First-principles data

Within r2SCAN, a Ga atom (bonded to 5 O at 1.86 to 2.02 Å) (the 3rd highest in coupling of 3 such) in amorphous In-Ga mixed oxide with a molar In-to-Ga ratio of 1:5 (defect-free, quenched sample 7) (remark: such values missed their lab check; a learned potential made the glass) is found to have a quadrupole coupling C_Q of ⁷¹Ga of -15.6 MHz and a field-gradient asymmetry η of 0.54.

Within r2SCAN, a Ga atom (bonded to 4 O; to 5 O without the defect; 2.42 Å from the defect) at interstitial H (charge -1; as a hydroxyl; nearest metals Ga at 2.4 Å, In at 2.5 Å, In at 2.7 Å, In at 2.7 Å and In at 2.8 Å) in amorphous In-Ga mixed oxide with a molar In-to-Ga ratio of 2:1 (remark: such values missed their lab check; a learned potential made the glass; metals trap two of the electrons, and in HSE06 such forms are almost never as stable as charge +1) is found to have a quadrupole coupling C_Q of ⁷¹Ga of 21.1 MHz and a field-gradient asymmetry η of 0.59.

A Ga atom (bonded to 5 O; 2.53 Å from the defect) at interstitial H (charge +1; as a hydroxyl; nearest metals Ga at 2.5 Å, Ga at 2.5 Å, Ga at 2.8 Å, Ga at 2.8 Å and In at 3.0 Å) in amorphous In-Ga-Zn oxide (In:Ga:Zn = 1:4:1) was studied in LAK on r2SCAN geometries (remark: such values missed their lab check; a learned potential made the glass), where its quadrupole coupling C_Q of ⁷¹Ga equals -24.1 MHz.

A Ga atom (bonded to 4 O; 3.88 Å from the defect) at an O vacancy (charge +2; the missing O was bonded to 2 In and 1 Ga; nearest metals In at 2.3 Å, In at 2.4 Å, Ga at 3.3 Å, In at 3.4 Å and In at 3.6 Å) in amorphous In-Ga oxide (In:Ga = 1:1) was studied in r2SCAN (remark: such values missed their lab check; a learned potential made the glass), where its quadrupole coupling C_Q of ⁷¹Ga equals -17.2 MHz and its field-gradient asymmetry η equals 0.87.

A Ga atom (bonded to 4 O; 3.95 Å from the defect) at an O vacancy holding one H (charge +1; as H on metal; the missing O was bonded to 3 Ga; nearest metals Ga at 1.6 Å, Ga at 1.9 Å, Ga at 2.3 Å, Ga at 3.2 Å and Ga at 3.6 Å) in amorphous Ga-Zn mixed oxide with a molar Ga-to-Zn ratio of 5:1 was studied in LAK on r2SCAN geometries (remark: such values missed their lab check; a learned potential made the glass; includes a lasting rearrangement of the glass), where its quadrupole coupling C_Q of ⁷¹Ga equals -13.5 MHz.

A Ga atom (with a share of the trapped electrons; neighbours O at 1.86, 1.87 and 1.87 Å; nearest metal Zn at 2.61 Å; 1.63 Å from the defect) at an O vacancy (charge 0; the missing O was bonded to 1 Ga and 3 Zn; nearest metals Ga at 1.6 Å, Zn at 1.7 Å, Zn at 1.8 Å, Zn at 2.7 Å and Zn at 3.0 Å) in amorphous InGaZnO_x (In/Ga/Zn molar ratio 1/3/6) was studied in LAK on r2SCAN geometries (remark: such values missed their lab check; a learned potential made the glass; the sign means little, as η is near 1), where its quadrupole coupling C_Q of ⁷¹Ga equals -6.6 MHz and its field-gradient asymmetry η equals 0.87.

A Ga atom (bonded to 4 O at 1.81 to 1.99 Å) in amorphous Ga-Zn mixed oxide with a molar Ga-to-Zn ratio of 1:1 (defect-free, quenched sample 4) was studied in HSE06 on r2SCAN geometries (remark: such values missed their lab check; a learned potential made the glass), where its quadrupole coupling C_Q of ⁷¹Ga equals 30.5 MHz.

A Ga atom (bonded to 4 O; 3.47 Å from the defect) at an O vacancy holding one H (charge +1; as H on metal; the missing O was bonded to 1 Ga and 2 Zn; nearest metals Ga at 1.7 Å, Zn at 2.0 Å, Zn at 2.1 Å, Ga at 3.0 Å and Zn at 3.4 Å) in amorphous Ga-Zn oxide (Ga:Zn = 1:2) was studied in HSE06 on r2SCAN geometries (remark: such values missed their lab check; a learned potential made the glass), where its quadrupole coupling C_Q of ⁷¹Ga equals 8.9 MHz.

Within LAK on r2SCAN geometries, a Ga atom (bonded to 5 O; to 4 O without the defect; 3.85 Å from the defect) at an O vacancy with one H 3.0 Å away (charge -1; as H on metal; the missing O was bonded to 1 In, 1 Ga and 1 Zn; the metals nearest to the vacant site are Zn at 1.6 Å, In at 2.0 Å, Ga at 2.5 Å, Zn at 3.1 Å and Zn at 3.5 Å) in a-InGaZnO4 cooled at a rate of 270 × 10¹² K/s (remark: such values missed their lab check; a learned potential made the glass; it may ionize in a larger cell; metals trap two of the electrons, and in HSE06 such forms are almost never as stable as charge +1; includes a lasting rearrangement of the glass; the sign means little, as η is near 1) is found to have a quadrupole coupling C_Q of ⁷¹Ga of -16.7 MHz.

Within LAK on r2SCAN geometries, a Ga atom (bonded to 5 O; 3.34 Å from the defect) at an O vacancy holding one H (charge +1; as H on metal; the missing O was bonded to 2 In, 1 Ga and 1 Zn; nearest metals Zn at 2.0 Å, In at 2.2 Å, In at 2.3 Å, Ga at 2.5 Å and In at 3.3 Å) in amorphous In-Ga-Zn oxide (In:Ga:Zn = 1:2:1) (remark: such values missed their lab check; a learned potential made the glass) is found to have a quadrupole coupling C_Q of ⁷¹Ga of 13.5 MHz.

A Ga atom (bonded to 4 O; to 5 O without the defect; 2.15 Å from the defect) at an O vacancy (charge 0; the missing O was bonded to 2 In, 1 Ga and 1 Zn; nearest metals In at 1.7 Å, Zn at 1.9 Å, Ga at 2.1 Å, In at 2.7 Å and Zn at 3.7 Å) in amorphous InGaZnO_x (In/Ga/Zn molar ratio 2/1/3) was studied in r2SCAN (remark: such values missed their lab check; a learned potential made the glass), where its quadrupole coupling C_Q of ⁷¹Ga equals 25.0 MHz and its field-gradient asymmetry η equals 0.31.

A Ga atom (bonded to 5 O; 2.57 Å from the defect) at an O vacancy (charge +2; the missing O was bonded to 2 In and 2 Ga; nearest metals Ga at 2.4 Å, In at 2.5 Å, Ga at 2.6 Å, In at 2.9 Å and In at 3.6 Å) in amorphous InGaZnO_x (In/Ga/Zn molar ratio 2/3/1) was studied in r2SCAN (remark: such values missed their lab check; a learned potential made the glass), where its quadrupole coupling C_Q of ⁷¹Ga equals 23.0 MHz and its field-gradient asymmetry η equals 0.10.

A Ga atom (bonded to 5 O; 2.57 Å from the defect) at interstitial H (charge -1; as a hydroxyl; nearest metals Ga at 2.5 Å, Ga at 2.6 Å, In at 2.8 Å, In at 3.0 Å and In at 3.1 Å) in amorphous In-Ga oxide (In:Ga = 1:2) was studied in r2SCAN (remark: such values missed their lab check; a learned potential made the glass; metals trap two of the electrons, and in HSE06 such forms are almost never as stable as charge +1; includes a lasting rearrangement of the glass), where its quadrupole coupling C_Q of ⁷¹Ga equals 26.6 MHz and its field-gradient asymmetry η equals 0.56.

A Ga atom (bonded to 4 O at 1.82 to 1.86 Å) (the higher in coupling of 2 such) in amorphous Ga-Zn mixed oxide with a molar Ga-to-Zn ratio of 2:1 (defect-free, quenched sample 3) was studied in r2SCAN (remark: such values missed their lab check; a learned potential made the glass), where its quadrupole coupling C_Q of ⁷¹Ga equals 10.9 MHz and its field-gradient asymmetry η equals 0.52.

A Ga atom (bonded to 4 O at 1.83 to 1.91 Å) in amorphous Ga-Zn mixed oxide with a molar Ga-to-Zn ratio of 1:5 (defect-free, quenched sample 4) was studied in r2SCAN (remark: such values missed their lab check; a learned potential made the glass), where its quadrupole coupling C_Q of ⁷¹Ga equals 16.5 MHz and its field-gradient asymmetry η equals 0.30.

Within HSE06 on r2SCAN geometries, a Ga atom (bonded to 4 O; 3.47 Å from the defect) at interstitial H (charge +1; as a hydroxyl; nearest metals Zn at 2.5 Å, Zn at 2.5 Å, In at 2.6 Å, In at 2.7 Å and In at 2.8 Å) in amorphous In-Ga-Zn oxide (In:Ga:Zn = 1:3:2) (remark: such values missed their lab check; a learned potential made the glass) is found to have a quadrupole coupling C_Q of ⁷¹Ga of 11.5 MHz.

A Ga atom (bonded to 5 O; to 4 O without the defect; 2.76 Å from the defect) at interstitial H (charge -1; as H on metal; nearest metals In at 1.8 Å, Ga at 2.0 Å, Zn at 2.0 Å, Ga at 2.8 Å and Ga at 3.1 Å) in amorphous In-Ga-Zn oxide (In:Ga:Zn = 3:2:1) was studied in HSE06 on r2SCAN geometries (remark: such values missed their lab check; a learned potential made the glass; usually not the lowest form at this charge; the sign means little, as η is near 1), where its quadrupole coupling C_Q of ⁷¹Ga equals -24.4 MHz.

A Ga atom (bonded to 4 O; 3.67 Å from the defect) at interstitial H (charge -1; as H on metal; nearest metals Zn at 1.6 Å, In at 2.0 Å, In at 2.7 Å, Ga at 3.1 Å and In at 3.4 Å) in amorphous InGaZnO_x (In/Ga/Zn molar ratio 3/1/1) was studied in LAK on r2SCAN geometries (remark: such values missed their lab check; a learned potential made the glass; usually not the lowest form at this charge), where its quadrupole coupling C_Q of ⁷¹Ga equals -11.6 MHz.

A Ga atom (bonded to 5 O at 1.84 to 2.11 Å) in am-Ga2O3 (defect-free, quenched sample 7) was studied in r2SCAN (remark: such values missed their lab check; a learned potential made the glass), where its quadrupole coupling C_Q of ⁷¹Ga equals -28.7 MHz and its field-gradient asymmetry η equals 0.53.

A Ga atom (bonded to 5 O; 3.58 Å from the defect) at an O vacancy with one H 2.5 Å away (charge -1; as H on metal; the missing O was bonded to 3 In; the metals nearest to the vacant site are In at 1.9 Å, In at 2.2 Å, In at 2.4 Å, In at 2.5 Å and Ga at 3.6 Å) in amorphous InGaZnO_x (In/Ga/Zn molar ratio 5/1/6) was studied in LAK on r2SCAN geometries (remark: such values missed their lab check; a learned potential made the glass; it may ionize in a larger cell; metals trap two of the electrons, and in HSE06 such forms are almost never as stable as charge +1; includes a lasting rearrangement of the glass), where its quadrupole coupling C_Q of ⁷¹Ga equals -25.5 MHz.